- monoclinic Sc5SiTe5 (space group C2/m, #12), (010) surface plane: r2SCAN+rVV10 work function Φ 4.08 eV
- monoclinic La2Zr3Si4 (space group P21/c, #14), (20-1) surface plane: r2SCAN meta-GGA work function Φ 3.39 eV
- tetragonal GdCo4B4 (space group P42/nmc, #137), (211) surface plane: r2SCAN meta-GGA work function Φ 4.10 eV
- Ta6Nb5Rh (space group Immm), (100) surface: r2SCAN meta-GGA work function Φ 4.64 eV
- tetragonal MoNi8 (space group I4/mmm, #139), (100) surface plane: r2SCAN meta-GGA work function Φ 4.68 eV
- trigonal Pt2Au (space group P-3m1, #164), (10-10) surface plane: r2SCAN meta-GGA work function Φ 5.55 eV
- tetragonal Nb2Pd (space group I4/mmm, #139), (001) surface plane: r2SCAN meta-GGA work function Φ 4.31 eV
- SmIrSb (space group Pnma), (210) surface: r2SCAN+rVV10 work function Φ 3.70 eV